Compound	Space group	Case	Method	Result
LaYAlGaO6	R3	+3% biaxial strain in the (0001) plane	DFT-PBEsol	calculated band gap Eg 3.7 eV
Li₂Ni₃NbO₈	P6₃mc, #186	(0001)-plane biaxial strain: -1.5%	DFT-PBE	net magnetization 0.2 μ_B/atom